First-principles data

Crystal, Symmetry, Case, Method, Result
lead bismuth ruthenium oxide PbBi₂RuO₈, P2/m, -, r2SCAN meta-GGA, formation energy from the elements -1.04 eV per atom
intermetallic In₅Ga₂Sn₂, C2/m, -, r2SCAN meta-GGA, mean Bader charge on indium atoms 0.17 e; mean Bader charge on gallium atoms -0.27 e; mean Bader charge on tin atoms -0.15 e
rubidium lithium calcium chloride Rb₂LiCaCl₅, Cmc2₁, -, r2SCAN+rVV10, electron effective mass for density of states calculations 1.6 m_0; effective conduction band density of states (300 K) 5.3e+19 cm^-3; gap to the next-higher conduction band 0.05 eV; effective mass of holes 6.1 m_0; valence-band density-of-states effective mass 7.6 m_0; effective DOS N_v (T = 300 K) 5.3e+20 cm^-3
intermetallic YbAuIn₂, Cmcm, -, r2SCAN meta-GGA, ħω_p 3.35 eV; root-mean-square Fermi velocity 4.72 ×10⁵ m/s; product of resistivity and mean free path 22.1 ×10⁻¹⁶ Ω m²; minimum plasma energy ħω_p 2.87 eV; maximum Drude plasma frequency 4.08 eV; electrical resistivity times electron mean free path (ρ·λ) for transport along the best axis 15.4 ×10⁻¹⁶ Ω m²
titanium manganese boride TiMnB₃, Cmcm, -, r2SCAN meta-GGA, ħω_p 2.63 eV; root-mean-square Fermi velocity 3.17 ×10⁵ m/s; product of resistivity and mean free path 25.2 ×10⁻¹⁶ Ω m²; minimum plasma energy ħω_p 2.07 eV; maximum Drude plasma frequency 2.87 eV; electrical resistivity times electron mean free path (ρ·λ) for transport along the best axis 20.4 ×10⁻¹⁶ Ω m²
NaCrSnS4, Pm, -, r2SCAN meta-GGA, maximum spin moment within an atomic sphere 2.77 Bohr magnetons
La3AlS6, Cmc21, -, r2SCAN+rVV10 shifted to the HSE06 gap, RI (long-wavelength limit) 2.35; electronic contribution to the dielectric constant 5.53; refractive index at 589 nm 2.47; long-wavelength refractive-index anisotropy 0.040; birefringence Δn at 589 nm 0.053; Abbe number 15
Ba2Au4InSi3, P-4m2, -, r2SCAN meta-GGA, 5p-projected electron count per Ba site in the occupied bands 6.0; mean energy of the filled barium 5p states measured from the Fermi level -13.29 eV; 5d-projected electron count per Au site in the occupied bands 9.6; mean energy of the filled gold 5d states measured from the Fermi level -5.06 eV; 5s-projected electron count per In site in the occupied bands 1.4; mean energy of the filled indium 5s states measured from the Fermi level -5.52 eV
intermetallic La₂Pt₂Sn, P4/mbm, -, r2SCAN meta-GGA, ħω_p 3.75 eV; root-mean-square Fermi velocity 5.56 ×10⁵ m/s; product of resistivity and mean free path 20.4 ×10⁻¹⁶ Ω m²; minimum plasma energy ħω_p 3.32 eV; maximum Drude plasma frequency 4.50 eV; electrical resistivity times electron mean free path (ρ·λ) for transport along the best axis 15.3 ×10⁻¹⁶ Ω m²
Cu2WO4, P-1, -, r2SCAN meta-GGA, "linear pressure coefficient of E_g -19.4 meV/GPa; calculated band gap volume deformation potential 0.87 eV; calculated direct band gap deformation potential ∂E_g,dir/∂ln V 0.79 eV; hydrostatic bulk modulus 45.0 GPa"
SrAg3Sb2, C2/m, -, r2SCAN+rVV10, "real part ε_1 of the complex permittivity for 633 nm light 11; optical dielectric constant (imaginary part, 633 nm) 15"
Ca₆SeS₅, C2/m, -, r2SCAN meta-GGA, mean Bader charge on calcium atoms 1.52 e; mean Bader charge on selenium atoms -1.48 e; mean Bader charge on sulfur atoms -1.53 e
intermetallic TaNb₃In, C2/m, -, r2SCAN meta-GGA, Nb–Nb nearest-neighbor distance 2.73 Å; closest Ta–Nb contact distance 2.74 Å; In–In nearest-neighbor distance 2.88 Å
intermetallic MgVIr₂, P4/mmm, -, r2SCAN meta-GGA, PDOS(E_F) of vanadium 3d orbitals per eV per atom of V 1.07; PDOS(E_F) of iridium 5d orbitals per eV per atom of Ir 0.44
intermetallic Zr₂IrCu, Pmc2₁, -, r2SCAN meta-GGA, DOS(E_F) (with SOC) 0.64 per eV per atom; cohesive energy E_c including the spin-orbit interaction 5.96 eV per atom
intermetallic Ta₁₄NbAl, Cmmm, -, r2SCAN meta-GGA, closest Ta–Nb contact distance 2.81 Å; Ta–Ta nearest-neighbor distance 2.84 Å; closest Ta–Al contact distance 2.86 Å
filled skutterudite BaFe₄P₁₂, -, -, HSE06 hybrid DFT, largest sphere-integrated Fe moment magnitude 1.16 Bohr magnetons
intermetallic Hf₄TiZn₃, P4/mmm, -, r2SCAN meta-GGA, product of resistivity and electron mean free path along the least favourable axis 52.1 ×10⁻¹⁶ Ω m²
SrEuGe₂N₄, I4̄, -, r2SCAN meta-GGA, formation energy from the elements -0.71 eV per atom
intermetallic Co₂Al₅, P6₃/mmc, -, r2SCAN meta-GGA, unscreened plasma energy of the conduction electrons 2.26 eV; lowest principal unscreened plasma frequency 1.78 eV; lowest-energy plasmon 18.55 eV; opaque-surface solar absorptance α_sol 47 %; T_lum (film thickness 10 nm) 21 %; width of the hyperbolic frequency range 0.00 eV
potassium mercury titanium sulfide K₂HgTiS₄, I4̄, -, r2SCAN+rVV10, V/N 27.1 Å^3/atom
intermetallic La₅Al₂, Ibam, -, r2SCAN meta-GGA, electronic density of states at the Fermi level N(E_F) 1.06 per eV per atom
Hf4AlC2N, P63/mmc, -, r2SCAN meta-GGA, zz component of the N electric-field-gradient tensor in its principal axis system -0.66 ×10²¹ V/m²; quadrupole asymmetry parameter for nitrogen 0.00; N quadrupolar coupling magnitude 0.328 MHz; highest nuclear quadrupole resonance frequency of nitrogen 0.246 MHz
Sc4GaSbN, Cmcm, 121Sb Mössbauer spectrum, r2SCAN meta-GGA, Sb isomer shift δ (vs. InSb) 1.79 mm/s; antimony nuclear quadrupole coupling e²Qq 2.27 mm/s; zz component of the Sb electric-field-gradient tensor in its principal axis system -5.19 ×10²¹ V/m²; quadrupole asymmetry parameter for antimony 0.23